formula, system, method, remark, result
the reaction SiH4* → SiH3* + H* on Ru(0001) precovered with 3.1 Me-amd per nm², "1.59 nm² cell, Me-amd: N,N'-dimethylacetamidinate", RPBE//rev-vdW-DF2, any barrier to entering the layer is left out, transition-state energy referenced to the vapor-phase reactant -0.28 eV
the reaction Ir(acac)(CO)2* → Ir(CO)2* + acac* on Ir(211) precovered with 7.7 NH per nm², "1.82 nm² cell, acac: acetylacetonate", r2SCAN+rVV10//rev-vdW-DF2, the same calculation in rev-vdW-DF2 missed its lab check on clean surfaces' barriers, "transition-state energy referenced to the vapor-phase reactant -2.50 eV; TS energy shift, covered minus clean surface, gas-referenced 2.49 eV"
N2H4* dissociation to 2 NH2* on the Mo(321) surface covered with 3.0 (CH3)3CN per nm², 1.67 nm² cell, rev-vdW-DF2, "this method missed its lab check on clean surfaces' barriers; the layer has a lower arrangement that the search missed; the layer rearranges into a higher form than its reference, and a lower one may exist; the search may have missed a lower arrangement of the layer; any barrier to entering the layer is left out", transition-state energy referenced to the vapor-phase reactant -1.39 eV
Si3H8* → SiH3SiH2* + SiH3* step on Si-terminated Mo3Si(110) already holding 3.7 N(CH3)2* per nm², 1.35 nm² cell, RPBE//rev-vdW-DF2, "the layer rearranges into a higher form than its reference, and a lower one may exist; the search may have missed a lower arrangement of the layer", "transition-state energy referenced to the vapor-phase reactant 0.22 eV; TS energy shift, covered minus clean surface, gas-referenced 0.77 eV"
reaction Rh(C2H4)2(acac)* → Rh(CH3C(O)CHC(CH2)O)(C2H4)2* + H* on Rh(111) precovered with 6.4 CH3 per nm², "1.57 nm² cell, acac: acetylacetonate", optB88-vdW//rev-vdW-DF2, "the same calculation in rev-vdW-DF2 missed its lab check on clean surfaces' barriers; the barrier may be too high, as the path starts above the reactants' lowest state; any barrier to entering the layer is left out", transition-state energy referenced to the vapor-phase reactant -0.16 eV
reaction Co(tmeda)Cl2* → Co(CH3N(CH2)CH2CH2N(CH3)CH3)Cl2* + H* on Si-terminated CoSi2(111) precovered with 8.1 Cl per nm², "1.49 nm² cell, tmeda: tetramethylethylenediamine", rev-vdW-DF2, "this method missed its lab check on clean surfaces' barriers; the barrier may be far too high, as the path may not begin at the reactant's lowest pose; the surface itself rearranges", transition-state energy referenced to the vapor-phase reactant 1.44 eV
CH3CH(CH2)CH3 ligand dissociation Al(CH3CH(CH2)CH3)3* → Al(CH3CH(CH2)CH3)2* + CH3CH(CH2)CH3* on the Al/Ni-terminated (110) surface of NiAl at a CH2CHCH2 precoverage of 1.8 nm⁻², 1.64 nm² cell, r2SCAN+rVV10//rev-vdW-DF2, "the same calculation in rev-vdW-DF2 missed its lab check on clean surfaces' barriers; the barrier may be too high, as the path starts above the reactants' lowest state; the saddle has no imaginary mode on a rigid slab; the layer rearranges into a higher form than its reference, and a lower one may exist; any barrier to entering the layer is left out", transition-state energy referenced to the vapor-phase reactant -0.98 eV